Simulation summary

- Bi2O3 (R-3c): r2SCAN meta-GGA softest optical mode frequency at q = 0 (negative if unstable) 73.84 cm^-1, direction-averaged optical dielectric constant 6.317, orientationally averaged refractive index in the long-wavelength limit 2.513, extraordinary minus ordinary refractive index -0.015; vs measured: Bi2O3 (monoclinic, P21/c): refractive index = 2.45 (at 589 nm, only one index listed)
- BaPt3Ag2 (P6/mmm), on the lattice of BaPt3Cu2: HSE06 hybrid DFT softest optical mode frequency at q = 0 (negative if unstable) 52.80 cm^-1
- Cd$_{6}$Se$_{5}$Te (P3m1): GGA-PBEsol softest optical mode frequency at q = 0 (negative if unstable) 19.53 cm^-1, isotropic average of the lattice thermal conductivity tensor at 300 K 4.280 W m⁻¹ K⁻¹, lattice contribution to the thermal conductivity normal to the c axis at 300 K 4.456 W m⁻¹ K⁻¹, average κ$_{L}$ at 300 K (isotopically pure) 4.354 W m⁻¹ K⁻¹
- Ga$_{2}$In$_{2}$PAs$_{3}$ (P3m1), +3.6% strain applied along the [0001] axis: r2SCAN meta-GGA softest optical mode frequency at q = 0 (negative if unstable) 41.33 cm^-1
- HfSe (I4$_{1}$md): PET-OMat-S (machine-learned potential) softest optical mode frequency at q = 0 (negative if unstable) 105.0 cm^-1
- RuCuAl (P-3m1): GGA-PBEsol softest optical mode frequency at q = 0 (negative if unstable) 117.9 cm^-1, phonon resistivity ρ$_{ph}$ perpendicular to c at T = 300 K 16.80 μΩ-cm, c-axis electron-phonon resistivity at 300 K 14.19 μΩ-cm, λ$_{e}$-ph 0.279, mean free path l$_{e}$ of conduction electrons at 300 K 7.435 nm
- hcp Fe, +1.5% shear, axes [0001] and [1-100]: r2SCAN meta-GGA softest optical mode frequency at q = 0 (negative if unstable) 243.8 cm^-1
- AlCu$_{6}$Ge (P-6m2): SevenNet-0 (machine-learned potential) softest optical mode frequency at q = 0 (negative if unstable) 63.28 cm^-1
- ScTlF$_{6}$ (R-3), P = 15 GPa: MACE-MPA-0 (machine-learned potential) softest optical mode frequency at q = 0 (negative if unstable) -37.27 cm^-1
- Sn$_{3}$GeSi$_{2}$ (Imm2): PET-OMAD-S (machine-learned potential) softest optical mode frequency at q = 0 (negative if unstable) 45.42 cm^-1
- GaZnCoAg (F-43m): GGA-PBEsol softest optical mode frequency at q = 0 (negative if unstable) 130.0 cm^-1
- Sn$_{2}$PbSrO$_{6}$ (R3), +1.6% strain along [0001], no Poisson relaxation: r2SCAN meta-GGA softest optical mode frequency at q = 0 (negative if unstable) 91.68 cm^-1, direction-averaged optical dielectric constant 4.231, orientationally averaged refractive index in the long-wavelength limit 2.057, extraordinary minus ordinary refractive index -0.037